According to r2SCAN, InPt₄Sc₃ (R-3m) has a CIE 1976 lightness of 74, an a* value of 8, a b* value of 22 and a C* (CIELAB color) of 23.

At the r2SCAN level, ZnAu₂Ni (Fm-3m) shows a N(E_F) with SOC of 0.45 per eV per atom.

At the r2SCAN+rVV10 level, WNCl3 (P-1) shows an electron effective mass along an axis tilted 8 degrees from [1−11] of 3.1 m_e, an electron effective mass along an axis tilted 12 degrees from [110] of 8.2 m_e and an electron effective mass along an axis tilted 14 degrees from [011] of 14 m_e.

According to r2SCAN, K3(HF)2(HSO4)(SO4) (C2) has a K/μ of 2.13, a P-wave velocity V_P of 4.04 km s⁻¹, a transverse wave speed c_T of 2.17 km s⁻¹, an average sound velocity of 2.42 km s⁻¹, a Debye temperature T_D of 303 K and a minimum lattice contribution to the thermal conductivity of 0.82 W/mK.

At the r2SCAN level, niobium (Fddd) shows an interband ε_2 at 0.5 eV of 41, an interband ε_2 at 0.75 eV of 34, an interband ε_2 at 1 eV of 32, an interband ε_2 at 1.25 eV of 30, an interband ε_2 at 1.5 eV of 28 and an interband ε_2 at 2 eV of 30.

According to r2SCAN, YNi2Ge (P63/mmc) has a 4d orbital population per Y atom (occupied states) of 2.1, an occupied Y 4d band center relative to the Fermi level of -2.58 eV, a 3d orbital population per Ni atom (occupied states) of 8.9, an occupied Ni 3d band center relative to the Fermi level of -2.01 eV, a 4s orbital population per Ge atom (occupied states) of 1.4 and an occupied Ge 4s band center relative to the Fermi level of -9.64 eV.

At the r2SCAN level, layered perovskite MgRb₂F₄ shows an average Bader charge of Rb of 0.89 e, an average Bader charge of Mg of 1.79 e and an average Bader charge of F of -0.89 e.

At the r2SCAN level, MgRu2O6 (P-31m) shows a magnetic moment of 0.0 μB/atom.

At the HSE06 level, CrPd₂Te₆ (C2/m) shows a theoretical energy band gap of 0.0 eV.

At the r2SCAN level, In₃RuMgLa (Pmma) shows a CIE 1976 lightness of 79, an a* value of 0.00, a b* value of 2 and a C* (CIELAB color) of 2.

According to r2SCAN+U, BaDyFe4O7 (P1) has a formation energy of -2.2 eV atom⁻¹.

At the r2SCAN level, PuU₂Li₃S₆ (C2/m) shows a U 6d contribution to N(E_F) in states per eV per U atom of 0.19, a U 5f contribution to N(E_F) in states per eV per U atom of 0.36, a Pu 6d contribution to N(E_F) in states per eV per Pu atom of 0.11, a Pu 5f contribution to N(E_F) in states per eV per Pu atom of 1.05 and a S 3p contribution to N(E_F) in states per eV per S atom of 0.033.

According to HSE06, KHgI₃·H₂O (Pna2₁) has a theoretical energy band gap of 2.6 eV.

According to r2SCAN, Ag₂Tl₂F₇ (Cmmm) has a 2p orbital population per F atom (occupied states) of 5.6 and an occupied F 2p band center relative to the Fermi level of -5.08 eV.

At the r2SCAN level, Pd₃GeSe (Pmc2₁) shows a ħω_p of 2.69 eV, a root-mean-square Fermi velocity of 3.21 ×10⁵ m/s, a bulk resistivity × electron mean free path of 23.2 ×10⁻¹⁶ Ω m², a minimum plasma frequency of 2.11 eV, a largest principal value of ω_p of 3.28 eV and a ρ × λ (best axis) of 15.9 ×10⁻¹⁶ Ω m².

According to r2SCAN, Ba2Pt4Zn3Ga (P-4m2) has a bare conduction-electron plasma energy E_p of 4.09 eV, an unscreened plasma energy (minimum over polarisation directions) of 2.65 eV, an energy of the lowest plasmon mode of 11.28 eV, a quasi-static Q_LSPR (−ε_1/ε_2) at 633 nm of 0.55, a solar absorptance α_s (opaque) of 39 % and a visible light transmission (VLT) through a 10 nm film of 35 %.

At the r2SCAN+U level, FeMgLa₂O₆ (C2/m) shows a density-of-states mass of conduction electrons of 22 m_e, an effective density of states in the conduction band at room temperature of 2.6e+21 per cm³, a ΔE to next CB (same spin) of 1.00 eV, a hole effective mass m_h* of 6.4 m_e, an effective hole mass for density of states calculations of 11 m_e and an effective density of states in the valence band at room temperature of 9.5e+20 per cm³.

According to r2SCAN, Ru₄Gd₃Si₁₂ (Cmce) has a formation energy of -0.6 eV atom⁻¹.

At the r2SCAN level, Al₂AgSr (Cmcm) shows an EFG V_zz (Sr) of 5.33 ×10²¹ V/m², an EFG asymmetry (Sr) of 0.92, a magnitude of e²qQ/h at the Sr site of 39.3 MHz, a highest zero-field quadrupole resonance frequency of the Sr nuclei of 6.08 MHz, an EFG V_zz (Ag) of 4.80 ×10²¹ V/m² and an EFG asymmetry (Ag) of 0.82.

According to r2SCAN, RhTaGe (Pnma) has an EFG V_zz (Ta) of -10.6 ×10²¹ V/m², an EFG asymmetry (Ta) of 0.62, a magnitude of e²qQ/h at the Ta site of 815 MHz, a highest zero-field quadrupole resonance frequency of the Ta nuclei of 168 MHz, an EFG V_zz (Rh) of 1.34 ×10²¹ V/m² and an EFG asymmetry (Rh) of 0.11.

According to r2SCAN, AlPd₃Ca (Cm) has a shortest Pd–Al bond length of 2.43 Å and a shortest Ca–Pd bond length of 2.84 Å.

According to r2SCAN, La2CuZn3Ga4 (P-4m2) has a ħω_p of 4.82 eV, a root-mean-square Fermi velocity of 7.13 ×10⁵ m/s, a bulk resistivity × electron mean free path of 15.6 ×10⁻¹⁶ Ω m², a minimum plasma frequency of 4.10 eV, a largest principal value of ω_p of 5.14 eV and a ρ × λ (best axis) of 13.5 ×10⁻¹⁶ Ω m².

According to r2SCAN, In₂Cu₂La (I4/mmm) has an interband ε_2 at 3 eV of 11 and an interband ε_2 at 5 eV of 6.7.

According to r2SCAN, Ir₄ZrSc₃ (R-3m) has a theoretical density of 12.1 g/cc.